Calculated properties

DFT-PBEsol run on francium potassium chloride Fr2K3Cl5 (space group C2/m, no. 12) finished: static dielectric constant = 5.9
DFT-PBEsol run on Mg2Cd3ZnTe6 (space group P-4m2) (remark: doubtful) finished: static dielectric constant = 10.3
DFT-PBEsol run on indium gallium aluminum nitride InGaAl4N6 (space group P3m1, no. 156) finished: static dielectric constant = 9.8
DFT-r2SCAN run on ZnGeO3 (space group R-3), on the lattice of ZnSnO3 finished: static dielectric constant = 45.2
DFT-PBEsol run on lutetium gallium fluoride LuGaF6 (space group R-3, no. 148) finished: static dielectric constant = 6.3
DFT-r2SCAN run on InBiTa2O8 (space group P-1) finished: static dielectric constant = 38.7
DFT-PBEsol run on lithium gallium sulfide LiGaS2 (space group I-42d, no. 122), in the unit cell of LiInS2 finished: static dielectric constant = 8.9
r2SCAN+D4 run on Ba4SSe3 (space group R-3m, no. 166) finished: static dielectric constant = 12.4
DFT-PBEsol run on potassium lanthanum sulfide KLaS2 (space group P63/mmc, no. 194) finished: static dielectric constant = 12.6
DFT-r2SCAN run on SrCa4CdSe6 (space group C2/m), -3.6% biaxial strain in the (010) plane, other dimensions held finished: static dielectric constant = 12.9
DFT-r2SCAN run on niobium oxide Nb2O5 (space group C2/m, no. 12) finished: static dielectric constant = 39.3 [observed: Nb2O5 (amorphous): static permittivity 41.4 (ac value)]
DFT-r2SCAN run on lithium silver iodide LiAg3I4 (space group I-42m, no. 121), (001) biaxial strain, ε∥ = +3%, ε⊥ = 0 finished: static dielectric constant = 6.6
DFT-PBEsol run on ScGe2TaO6 (space group Amm2) finished: static dielectric constant = 25.8
DFT-PBEsol run on TlSbF4 (space group C2, no. 5), in the unit cell of TlAsF4 finished: static dielectric constant = 10.9
DFT-PBEsol run on rubidium zinc phosphide RbZnP (space group P63/mmc, no. 194) (remark: doubtful) finished: static dielectric constant = 12.1
DFT-PBEsol run on ZnHgMg2Cd2S6 (space group Cm, no. 8) finished: static dielectric constant = 9.5
DFT-PBEsol run on CsRbCdZnF6 (space group F-43m) finished: static dielectric constant = 9.3
DFT-r2SCAN run on YWN3 (space group Ama2) finished: static dielectric constant = 20.5
DFT-PBEsol run on magnesium zinc sulfide Mg2Zn5S7 (space group R3m, no. 160) finished: static dielectric constant = 8.3
DFT-PBEsol run on sodium lithium chloride Na3LiCl4 (space group Imm2, no. 44) finished: static dielectric constant = 6.3
DFT-PBEsol run on cesium rubidium lithium sulfide CsRbLi2S2 (space group P4mm, no. 99) finished: static dielectric constant = 8.9
r2SCAN+D4 run on hexagonal GaInO3 (space group P63/mmc, no. 194), [0001]–[11-20] shear strain: +2.25% finished: static dielectric constant = 11.6
DFT-PBEsol run on GeSnSSe (space group Cm, no. 8) (remark: doubtful) finished: static dielectric constant = 53.8
DFT-PBEsol run on silver aluminum sulfide AgAlS2 (space group P3m1, no. 156), +3% (0001) biaxial strain finished: static dielectric constant = 22.1